Ta2NbC3 (space group No. 164) | PBEsol | lowest optical phonon at the zone centre (negative if imaginary) 110.1 cm⁻¹